| Compound | Space group | Case | Functional | Remark | Result |
|---|---|---|---|---|---|
| free-standing 1T-PtSe₂ ML with NO in place of one Se atom | - | - | HSE06 | such sites, shapes and spins missed their lab check | net magnetic moment from spin at q = +1 0.0 Bohr magnetons; net magnetic moment from spin at q = 0 1 Bohr magnetons; net magnetic moment from spin at q = -1 0.0 Bohr magnetons |
| Ge(100)(2×1)-Br, one Br atop each dimer atom | - | etch step (*Ge)2(*GeBr)GeBr + Cl(g) → (*Ge)2GeBrCl + *GeBr• (Cl• breaking the Ge-Ge dimer bond), cell area 1.28 nm² | RPBE//r²SCAN+rVV10 | r2SCAN+rVV10 missed its lab check on barriers; a barrierless path may exist; semilocal DFT tends to lower or remove radicals' barriers; without the halogen atom's spin-orbit coupling | energy of the TS referenced to the separated reactants -0.56 eV |
| reaction Mo(acac)3* + O* → Mo(CH3C(O)CC(CH3)O)(acac)2* + OH* on Mo(110) precovered with 6.8 O per nm² | - | 1.75 nm² cell, acac: acetylacetonate | rev-vdW-DF2 | close to its periodic image, so may depend on the cell's size | stretched C-H bond length in the TS geometry (bond breaking) 1.60 Å; length of the forming H-O bond in the transition state 1.12 Å; magnitude of the imaginary vibrational wavenumber at the saddle point, slab kept rigid 801 cm-1; net QTAIM charge on the adsorbate in the transition state -2.91 e; zero-point energy contribution to the forward activation barrier -0.19 eV |
| Nb_Ni in NiSi(010) (Ni/Si-terminated, site depth 3.3 Å) | - | unit cell with b < a < c | rev-vdW-DF2 | this method missed its lab check on pure metals | energy to replace one nickel atom with niobium, using solid niobium and ferromagnetic solid nickel as reservoirs 1.80 eV; E_segr from a like site at 5.0 Å depth to this site (negative if exothermic) -0.17 eV |
| 4H-SiC | P63mc | S on C's site next to a vacancy of Si, 4H polytype, charge -2, Cs symmetry, atom: the defect's S, with 3 Si as neighbours | PBEsol at r²SCAN's lattice | - | Einstein wavenumber ν̃_E in the stiffest direction with the remaining atoms held fixed 380 cm-1 |
| near-interface O vacancy complexed with 2 H atoms at Al₂O₃/GaN(0001) | - | 1.1 Å deep in a-Al₂O₃ on Ga-face GaN (0001), interface 1 | HSE06 | one site in one model | total spin magnetic moment (q = 0) 0.00 Bohr magnetons |
| GeSe with an amorphous structure | - | one He atom, at the bottleneck of one simulation cell, centered 1.94 Å from the nearest atom of the unperturbed glass, shortest guest–host contact He···Ge 2.47 Å | PBE0-D3(BJ) on r²SCAN+rVV10 geometries | not checked against measurements; a learned potential made the glass | gas permeation barrier, taken as the maximum insertion energy along the easiest path through the glass with respect to the free gas 0.74 eV; diffusion barrier (highest point on the lowest-barrier path through the glass, relative to the lowest-energy site) 0.58 eV |
| gas-phase ion-pair formation e⁻ + TiF(NMe2) → TiF⁻ + NMe2⁺ (rearranged) + e⁻ | - | - | PBE0-D3(BJ)//ωB97X-D3(BJ) | not checked against measurements | 0 K thermochemical threshold energy 8.51 eV |
| amorphous indium gallium zinc oxide with an atomic ratio of In:Ga:Zn = 3:1:1 | - | In atom (neighbours O at 2.01, 2.14, 2.15 and 2.28 Å; H at 1.75 Å; nearest metal Ga at 2.97 Å; 1.75 Å from the defect) at an O vacancy with one H 2.7 Å away (charge -1; as H on metal; the missing O was bonded to 4 In; the metals nearest to the vacant site are In at 1.9 Å, In at 2.3 Å, In at 2.6 Å, In at 2.7 Å and In at 2.8 Å) | r²SCAN | such values missed their lab check, which had only other elements; a learned potential made the glass; it may ionize in a larger cell; metals trap two of the electrons, and in HSE06 such forms are almost never as stable as charge +1 | quadrupole coupling constant C_Q of ¹¹⁵In -359 MHz; quadrupolar asymmetry parameter η_Q 0.18 |
| the reaction CH3CH2OH* → CH2CH2OH* + H* on Ir(111) precovered with 1.9 (EtCp) per nm² | - | 1.61 nm² cell | r²SCAN+rVV10//rev-vdW-DF2 | not checked against measurements | surface reaction energy ΔE, each adsorbate in its own cell -0.16 eV |
| amorphous indium gallium zinc oxide with an atomic ratio of In:Ga:Zn = 1:1:2 | - | O atom (bonded to 2 Ga and 1 Zn; to 2 Ga without the defect; 3.68 Å from the defect) at interstitial H (charge +1; as a hydroxyl; nearest metals Ga at 2.5 Å, In at 2.7 Å, Zn at 2.7 Å, Zn at 2.7 Å and Zn at 2.9 Å) | r²SCAN | such values missed their lab check; a learned potential made the glass | ¹⁷O quadrupole coupling constant (C_Q) 5.63 MHz; quadrupolar asymmetry parameter η_Q 0.57 |
| reactant complex of the gas-phase abstraction Cu(iPr-amd) + NH2 → Cu(CH3CH(CH2)NC(CH3)NCH(CH3)CH3) + NH3 | - | doublet; iPr-amd: N,N'-diisopropylacetamidinate | ωB97M-V//ωB97X-D3(BJ) | not checked against measurements | ΔH_298 with respect to the isolated reactants -230.9 kJ/mol |